Crystal, Symmetry, Case, Theory, Remark, Result
alpha-Ge, -, "Ga_Ge–P_Ge, at the measured lattice, charge 0, C3v symmetry, local vibrational mode: the 2nd highest of 2", DFT-r2SCAN, -, proportion of the vibrational mode's kinetic energy localised on the phosphorus of the defect 0.77; fraction of the mode's kinetic energy on a Ga atom 2.42 Å from the defect's P atom 0.09; largest single-atom fractional contribution to the mode kinetic energy among the 3 Ge neighbors 2.41 Å away from the P of the defect 0.04; kinetic energy fraction of the mode localized on the 2nd largest contributor of the 3 Ge neighbors at 2.41 Å from the defect P 0.03; 3rd highest kinetic energy distribution (KED) fraction among the 3 germanium atoms 2.41 Å from the defect's phosphorus 0.03; angle between ⟨111⟩ and the displacement of the defect P atom 2 deg
α-quartz O₂Si, "P3₂21, no. 154", "C_Si, charge 0, C2 symmetry, local vibrational mode: the 2nd highest of 6, in a phonon gap", DFT-r2SCAN, -, proportion of the vibrational mode's kinetic energy localised on the carbon of the defect 0.35; mode kinetic energy fraction on O at 1.40 Å from the defect C atom (higher value of 2 such neighbors) 0.13; fraction of the mode's kinetic energy on an O atom 1.40 Å from the defect's C (smaller fraction of 2 such atoms) 0.12; mode kinetic energy fraction on O at 1.38 Å from the defect C atom (higher value of 2 such neighbors) 0.06; fraction of the mode's kinetic energy on an O atom 1.38 Å from the defect's C (smaller fraction of 2 such atoms) 0.06; fraction of the mode's kinetic energy on a nearby O atom 0.03
m-HfO₂, -, "Nᵢ–Nᵢ, charge +4, Ci symmetry, local vibrational mode: the highest of 5, shared by the defect's N and N", DFT-r2SCAN, -, mode kinetic energy fraction on one of the two defect N atoms 0.42; mode kinetic energy fraction on the second of the defect's two N atoms 0.41; mode kinetic energy fraction on O at 1.42 Å from the defect N atom (higher value of 2 such neighbors) 0.04; fraction of the mode's kinetic energy on an O atom 1.42 Å from the defect's N (smaller fraction of 2 such atoms) 0.04; mode kinetic energy fraction on O at 1.41 Å from the defect N atom (higher value of 2 such neighbors) 0.04; fraction of the mode's kinetic energy on an O atom 1.41 Å from the defect's N (smaller fraction of 2 such atoms) 0.04
c-Si, -, "Cᵢ–Nᵢ, charge -1, Cs symmetry, local vibrational mode: the 6th highest of 6, mostly of atoms other than the defect's N and C", DFT-r2SCAN, -, fraction of the mode's kinetic energy on a Si atom 1.74 Å from the defect's N atom 0.23; fraction of the mode's kinetic energy on a Si atom 1.77 Å from the defect's C atom 0.22; fraction of the mode's kinetic energy on a Si atom 1.71 Å from the defect's N atom 0.21; fraction of the mode's kinetic energy on a Si atom 1.77 Å from the defect's N atom 0.17
zircon-type HfO₄Si, -, "Si_Hf–Hᵢ, charge +1, C1 symmetry, local vibrational mode: the 3rd highest of 3, a bend or wag of H across its bond to O, in a phonon gap", DFT-r2SCAN, -, "proportion of the vibrational mode's kinetic energy localised on the hydrogen of the defect 0.52; modal KE fraction (nearby O, higher value of 2) 0.07; modal KE fraction (O neighbour, 1.00 Å from defect H) 0.07; fraction of the mode's kinetic energy on a nearby Si atom 0.06; fraction of the mode's kinetic energy on a nearby O atom (smaller contribution of 2 such atoms) 0.06; inclination to the c axis of the motion of the hydrogen atom in the defect 65 deg"
β-Ga₂O₃, "C2/m, no. 12", "Si_Ga, charge +1, at a 4-fold site of Ga, Cs symmetry, local vibrational mode: the highest of 4, mainly a stretch of O-Si", DFT-r2SCAN, -, "modal KE fraction (O neighbour, 1.65 Å from defect Si) 0.43; proportion of the vibrational mode's kinetic energy localised on the silicon of the defect 0.37; modal KE fraction (O neighbour, 1.66 Å from defect Si) 0.07"
C, Fd-3m, "interstitial C next to interstitial C, charge +1, C2h symmetry, local vibrational mode: the 2nd highest of 5 found about its light atoms, shared by the defect's C and C", DFT-r2SCAN, "the defect has a further local mode, which wasn't calculated", "mode kinetic energy fraction on the second of the defect's two C atoms 0.28; mode kinetic energy fraction on one of the two defect C atoms 0.28; max. E_kin(atom)/E_kin(mode) among the 4 C atoms at 1.33 Å from the defect C 0.11; mode kinetic energy fraction on the 2nd largest contributor of the 4 C neighbors 1.33 Å from the defect's C 0.11; mode kinetic energy fraction on the 3rd largest contributor of the 4 C neighbours 1.33 Å from the defect's C 0.10; weight in the mode's kinetic energy distribution (KED) of a single C at 1.33 Å from the defect C, 4th highest of 4 such atoms 0.10"
beta-Si3N4, P63/m, "Si on N's site next to Ti on Si's site, charge +3, Cs symmetry, local vibrational mode: the 3rd highest of 4, mostly of atoms other than the defect's Si, in a phonon gap", DFT-r2SCAN, -, mode kinetic energy fraction on N at 1.73 Å from the defect Si atom (higher value of 2 such neighbors) 0.26; fraction of the mode's kinetic energy on an N atom 1.73 Å from the defect's Si (smaller fraction of 2 such atoms) 0.15; fraction of the mode's kinetic energy on a nearby N atom (largest contribution among 3 such atoms) 0.12; fraction of the mode's kinetic energy on a nearby N atom (2nd largest contribution among 3 such atoms) 0.07; fraction of the mode's kinetic energy on a nearby N atom (3rd largest contribution among 3 such atoms) 0.06
bixbyite In2O3, Ia-3, "Al on In's site next to C on O's site, charge +4, C1 symmetry, local vibrational mode: the 7th highest of 7 found about its light atoms, mostly of atoms other than the defect's C and Al, in a phonon gap", DFT-r2SCAN, further local modes may be missing, "mode kinetic energy fraction on O at 1.77 Å from the defect Al atom (higher value of 2 such neighbors) 0.13; modal KE fraction (In neighbour, 2.85 Å from defect Al) 0.10; proportion of the vibrational mode's kinetic energy localised on the aluminum of the defect 0.07; modal KE fraction (O neighbour, 1.75 Å from defect Al) 0.07; fraction of the mode's kinetic energy on an O atom 1.77 Å from the defect's Al (smaller fraction of 2 such atoms) 0.02"
zinc-blende AsGa, "F4̄3m, no. 216", "Oᵢ, charge 0, C1 symmetry, local vibrational mode: the highest of 2, an asymmetric As-O-Ga stretch", DFT-r2SCAN, -, "proportion of the vibrational mode's kinetic energy localised on the oxygen of the defect 0.91; modal KE fraction (As neighbour, 1.76 Å from defect O) 0.07; fraction of the mode's kinetic energy on a Ga atom 1.82 Å from the defect's O atom 0.03; angle between ⟨111⟩ and the displacement of the defect O atom 4 deg"
wurtzite GaN, "P6₃mc, no. 186", "Ge_Ga–Li_Ga, charge -1, Cs symmetry, local vibrational mode: the highest of 8, mostly of atoms other than the defect's Li", DFT-r2SCAN, may lie within the host's longitudinal optical band, "modal KE fraction (N neighbour, 2.08 Å from defect Li) 0.70; fraction of the mode's kinetic energy on a nearby Ge atom 0.04; mode kinetic energy fraction on N at 2.01 Å from the defect Li atom (higher value of 2 such neighbors) 0.04; fraction of the mode's kinetic energy on an N atom 2.01 Å from the defect's Li (smaller fraction of 2 such atoms) 0.03"
GaInO₄Zn, "P2/m, no. 10", "N_O–Zn_Ga, Ga and Zn ordered in rows, charge +3, C1 symmetry, local vibrational mode: the 2nd highest of 3, an asymmetric O-N-O stretch", DFT-r2SCAN, -, proportion of the vibrational mode's kinetic energy localised on the nitrogen of the defect 0.61; mode kinetic energy fraction on O at 1.36 Å from the defect N atom (higher value of 2 such neighbors) 0.23; fraction of the mode's kinetic energy on an O atom 1.36 Å from the defect's N (smaller fraction of 2 such atoms) 0.14
tungstenite (S₂W), "P6₃/mmc, no. 194", "V_S–Hᵢ, 2H polytype, at the measured lattice, charge +1, C3v symmetry, local vibrational mode: the highest of 2", DFT-r2SCAN, -, proportion of the vibrational mode's kinetic energy localised on the hydrogen of the defect 0.99; inclination to the c axis of the motion of the hydrogen atom in the defect 1 deg
zinc-blende GeSi, -, "Bᵢ, an ordered alloy, charge -1, Cs symmetry, local vibrational mode: the 3rd highest of 5 found about its light atoms", DFT-r2SCAN, "the defect has a further local mode, which wasn't calculated; may depend on the cell's size and k-points", proportion of the vibrational mode's kinetic energy localised on the boron of the defect 0.81; fraction of the mode's kinetic energy on a Si atom 2.06 Å from the defect's B atom 0.11; fraction of the mode's kinetic energy on a Ge atom 2.07 Å from the defect's B atom 0.03; angle between ⟨111⟩ and the displacement of the defect B atom 16 deg
alpha-Al₂O₃, -, "Zn_Al–Hᵢ, charge 0, C1 symmetry, local vibrational mode: the 2nd highest of 3, a bend or wag of H across its bond to O", DFT-r2SCAN, -, proportion of the vibrational mode's kinetic energy localised on the hydrogen of the defect 0.96; inclination to the c axis of the motion of the hydrogen atom in the defect 60 deg
wurtzite OZn, -, "Ag_Zn–Hᵢ, charge 0, Cs symmetry, local vibrational mode: the 4th highest of 4, mostly of atoms other than the defect's H, in a phonon gap", DFT-r2SCAN, -, "modal KE fraction (O neighbour, 0.98 Å from defect H) 0.74; proportion of the vibrational mode's kinetic energy localised on the hydrogen of the defect 0.05; modal KE fraction (Ag neighbour, 1.96 Å from defect H) 0.02"
4H-SiC, P63mc, "P on C's site next to interstitial C, 4H polytype, charge +1, C1 symmetry, local vibrational mode: the highest of 2, mainly a stretch of C-C", DFT-r2SCAN, -, proportion of the vibrational mode's kinetic energy localised on the carbon of the defect 0.55; proportion of the vibrational mode's kinetic energy localised on one carbon atom 1.48 Å from the defect's carbon 0.38; fraction of the mode's kinetic energy on a Si atom 1.88 Å from the defect's C atom 0.03; inclination to the c axis of the motion of the carbon atom in the defect 84 deg
MgO, "Fm3̄m, no. 225", "B_Mg–Hᵢ, charge 0, C3v symmetry, local vibrational mode: the 3rd highest of 4", DFT-r2SCAN, -, proportion of the vibrational mode's kinetic energy localised on the boron of the defect 0.65; highest single-atom kinetic energy fraction of the mode among 3 O neighbors at 1.56 Å from the defect B atom 0.09; KE(O)/KE(mode) for O at 1.56 Å from defect B (2nd highest ratio of 3 such atoms) 0.09; fractional contribution to the mode's kinetic energy from the 3rd largest contributor of 3 oxygen atoms 1.56 Å from the defect's boron 0.09; proportion of the vibrational mode's kinetic energy localised on the hydrogen of the defect 0.05; angle between ⟨111⟩ and the displacement of the defect B atom 1 deg